When one additional Cl atom incorporated in an amorphous Ta₄N matrix (one model cell, minimum-energy site, neighbouring Ta atoms at 2.43, 2.46, 2.68, 2.76 and 2.78 Å, no ZPE) is calculated with PBEsol on rescaled r2SCAN geometries (remark: not checked against measurements; a most stable site has a host atom moved to another place, and a lower one may have been missed; a learned potential made the glass), the solution energy at the most stable site (per atom, from Cl2 gas) is -0.59 eV. When one additional Cl atom incorporated in an amorphous Al₆₀Ti₄₀ matrix (single structural model, most stable position, neighboring titanium atoms at 2.42, 2.45, 2.45 and 2.50 Å, no zero-point correction) is calculated with PBEsol on rescaled r2SCAN geometries (remark: not checked against measurements; a site's energy may be too low, if the glass itself settled; a most stable site has a host atom moved to another place, and a lower one may have been missed; a learned potential made the glass), the solution energy at the most stable site (per atom, from Cl2 gas) is -0.81 eV. We ran RPBE on rescaled r2SCAN geometries on an extra H atom in amorphous W64B20N16 (in one cell, at the most stable site, with nearby atoms W 1.85, W 1.88, B 2.26 Å away, without zero-point energy) (remark: not checked against measurements; a learned potential made the glass) and found that its solution energy at the most stable site (per atom, from H2 gas) is 0.15 eV. We ran RPBE on rescaled r2SCAN geometries on one additional O atom incorporated in an amorphous W₆₄B₂₀N₁₆ matrix (in one cell, at the most stable site, with nearby atoms W 2.17, W 2.19, W 2.19, W 2.21, N 2.46 Å away, without zero-point energy) (remark: not checked against measurements; a learned potential made the glass) and found that its solution energy at the most stable site (per atom, from triplet O2 gas) is -2.31 eV. We ran r²SCAN on one additional N atom incorporated in an amorphous Ru₈₀P₂₀ matrix (one model cell, minimum-energy site, neighbouring Ru atoms at 1.94, 1.95, 1.97, 2.05 and 2.17 Å, no ZPE) (remark: not checked against measurements; a learned potential made the glass) and found that its solution energy at the most stable site (per atom, from N2 gas) is 0.62 eV. When one additional F atom incorporated in an amorphous Ru₈₀P₂₀ matrix (zero-point energy omitted, average of the model structures) is calculated with RPBE on rescaled r2SCAN geometries (remark: not checked against measurements; a most stable site has a host atom moved to another place, and a lower one may have been missed; a learned potential made the glass), the solution energy at the most stable site (per atom, from F2 gas) is -0.32 eV. When an extra Ar atom in amorphous TiSi (mean over cells, without zero-point energy) is calculated with RPBE on rescaled r2SCAN geometries (remark: not checked against measurements; a site's energy may be too low, if the glass itself settled; a most stable site has a host atom moved to another place, and a lower one may have been missed; a learned potential made the glass), the solution energy at the most stable site (per atom, from Ar gas) is 4.40 eV. We ran PBEsol on rescaled r2SCAN geometries on one additional Ar atom incorporated in an amorphous Ti₃₅Al₁₅N₅₀ matrix (in one cell, at the most stable site, with nearby atoms Ti 2.57, Ti 2.58, Ti 2.58, N 2.69, Al 2.71, N 2.72, N 2.83, N 2.83, N 2.85, Ti 3.01, Ti 3.06, Ti 3.16 Å away, without zero-point energy) (remark: not checked against measurements; a most stable site has a host atom moved to another place, and a lower one may have been missed; a learned potential made the glass) and found that its solution energy at the most stable site (per atom, from Ar gas) is 3.01 eV.